r2SCAN predicts that In2SiS (P3m1) has a heat of formation of -0.19 eV atom⁻¹.
r2SCAN gives Mg2Sc3AlS8 (R-3m) a heat of formation of -1.87 eV atom⁻¹.
r2SCAN gives HoV6Sn6 (P6/mmm) a heat of formation of -0.26 eV atom⁻¹.
rev-vdW-DF2 predicts that W4N8H7 (R3m) has a heat of formation of -0.50 eV atom⁻¹.
r2SCAN predicts that W3Mo (Pm-3n) has a heat of formation of 0.13 eV atom⁻¹.
r²SCAN+rVV10 gives OsGaAs (C2/m) a heat of formation of -0.12 eV atom⁻¹.
r2SCAN predicts that Ho2ReH6 (Fm-3m) has a heat of formation of -0.57 eV atom⁻¹.
r2SCAN predicts that PtIrTeSe3 (P2/m) has a heat of formation of -0.39 eV atom⁻¹.
r2SCAN predicts that Er3Fe2C3 (Pnma) has a heat of formation of -0.30 eV atom⁻¹.
r2SCAN predicts that Li4ScTi3O8 (P-4m2) has a heat of formation of -2.94 eV atom⁻¹.
r2SCAN predicts that Rh5AgIn4 (P4/m) has a heat of formation of -0.40 eV atom⁻¹.
rev-vdW-DF2 predicts that Ba2Zn (I4/mmm) has a heat of formation of -0.18 eV atom⁻¹.
r²SCAN+U gives ScAlB2O6 (C2/c) (no spin) a heat of formation of -3.20 eV atom⁻¹.
r²SCAN+rVV10 gives ZnGaSnAs3 (P222_1) a heat of formation of -0.31 eV atom⁻¹.
r2SCAN gives CdZn2InO4 (I-42m) a heat of formation of -1.41 eV atom⁻¹.
r2SCAN predicts that ReTc2Si (P4/mmm) has a heat of formation of -0.25 eV atom⁻¹.